Q: What does r2SCAN+rVV10 with HSE06 band edges give for P4/nmm ZrSiS(001) on Pnma GeSe(001) (remark: this method failed a lab check: a barrier's change between two metals on one substrate)?
A: The Schottky barrier height for electrons is 0.76 eV and the Schottky barrier height for holes is 0.57 eV.

Q: What does r2SCAN+rVV10 with HSE06 band edges give for a Ru(0001)/HfO2(100) (polar orthorhombic hafnia structure) stack?
A: The Schottky barrier height for electrons is 2.22 eV.

Task: estimate the r2SCAN+rVV10 with HSE06 band edges result for cubic Ni3Ge(110) deposited on tetragonal CdZnTe2(112) [zincblende (110)] (remark: this method failed a lab check: a barrier's change between two metals on one substrate).
Answer: Schottky barrier height for electrons 0.60 eV and Schottky barrier height for holes 0.93 eV

Q: What does r2SCAN with HSE06 band edges give for the LaNi3/α-Ga2O3(0001) contact (remark: this method failed its lab check)?
A: The Schottky barrier height for electrons is 0.39 eV and the Schottky barrier height for holes is 4.23 eV.

Q: What does r2SCAN+rVV10 with HSE06 band edges give for an Au(001)/SiC(110) (zinc blende structure) stack?
A: The Schottky barrier height for electrons is 0.68 eV.
In experiments on Au on SiC (6H), the Schottky barrier for electrons is 1.95 eV (n-type, C-V).

Task: estimate the r2SCAN+rVV10 with HSE06 band edges result for Fm-3m LaMg3(111) on C2/m MgV2O6(001) (remark: this method failed a lab check: a barrier's change between two metals on one substrate).
Answer: Schottky barrier height for electrons 0.43 eV and Schottky barrier height for holes 3.55 eV

Task: estimate the r2SCAN+rVV10 with HSE06 band edges result for cubic CuAu3(100) deposited on orthorhombic Sr3Sn2O7(100) (remark: this method failed a lab check: a barrier's change between two metals on one substrate).
Answer: Schottky barrier height for electrons 1.34 eV and Schottky barrier height for holes 2.79 eV

Q: What does r2SCAN+rVV10 with HSE06 band edges give for V(110) on LiTaO3(10−10) (lithium niobate structure)?
A: The Schottky barrier height for electrons is 0.83 eV.

Task: estimate the r2SCAN with HSE06 band edges result for the NbNi3/AlN(10-10) contact (remark: this method failed its lab check).
Answer: Schottky barrier height for electrons 2.88 eV and Schottky barrier height for holes 2.73 eV

Task: estimate the r2SCAN+rVV10 with HSE06 band edges result for hexagonal YGa2(10-11) deposited on tetragonal LaSF(001) (remark: this method failed a lab check: a barrier's change between two metals on one substrate).
Answer: Schottky barrier height for electrons -0.23 eV and Schottky barrier height for holes 2.59 eV

Q: What does r2SCAN with HSE06 band edges give for the TaB2/Si(110) contact (remark: this method failed its lab check)?
A: The Schottky barrier height for electrons is 0.52 eV and the Schottky barrier height for holes is 0.60 eV.

Task: estimate the r2SCAN+rVV10 with HSE06 band edges result for cubic LaSn3(110) deposited on tetragonal InGaP2(100) [zincblende (110)] (remark: this method failed a lab check: a barrier's change between two metals on one substrate).
Answer: Schottky barrier height for electrons 1.02 eV and Schottky barrier height for holes 0.76 eV

Task: estimate the r2SCAN+rVV10 with HSE06 band edges result for a Pd(111)/La2SiO5(100) (X1 oxyorthosilicate structure) stack.
Answer: Schottky barrier height for electrons 3.60 eV

Task: estimate the r2SCAN+rVV10 with HSE06 band edges result for monolayer SnSe/Rh(110) (remark: the sheet didn't stay whole; this method failed a lab check: a barrier's change between two contacts, against spectra).
Answer: Schottky barrier height for electrons 0.647 eV and Schottky barrier height for holes 0.899 eV

Q: What does r2SCAN with HSE06 band edges give for the YAu/GaP(110) contact (remark: this method failed its lab check)?
A: The Schottky barrier height for electrons is 0.97 eV and the Schottky barrier height for holes is 1.26 eV.

Task: estimate the r2SCAN+rVV10 with HSE06 band edges result for tetragonal Gd2BiO2(001) deposited on monoclinic ZrMo2O8(001) (remark: this method failed a lab check: a barrier's change between two metals on one substrate; 4f levels left out).
Answer: Schottky barrier height for electrons 0.47 eV and Schottky barrier height for holes 3.86 eV